Al(C2H5)3 adsorbed on the Al-terminated RuAl(100) surface precovered with 14.9 Al atoms/nm², A = 1.07 nm² by rev-vdW-DF2 (remark: an adsorbed state may be short-lived; the layer is metastable) -> minimum Al-Al bond length between adsorbate and surface 2.62 Å, shortest C–Al bond length between adsorbate and surface 2.07 Å, maximum Al-C bond length within the adsorbate 2.46 Å, C–C bond length in the adsorbate 1.54 Å
surface reaction Mo(CH3C(CH2)(CH3)N)_ads → Mo_ads + CH3C(CH2)(CH3)N_ads on Mo(110) by rev-vdW-DF2 (remark: this method puts whole depositions too far uphill) -> reaction energy at infinite separation of the adsorbed species -0.18 eV